First-principles data

## tetragonal NbAs in I4_1md, free-standing (112) slab, 0.68 nm thick,, 6 atomic layers, unlike faces with the top one Nb-terminated, with 3.2 O atoms/nm² adsorbed in an ordered layer on the top face, in a competing spin state with moments of up to 0.6 μB that sum to 1.28 μB
RPBE on rescaled r2SCAN geometries results
remark: functionals differ widely on its moments
relative energy per 13-atom cell (above its spin state with moments of up to 0.17 μB that sum to 0.34 μB): 0.00 eV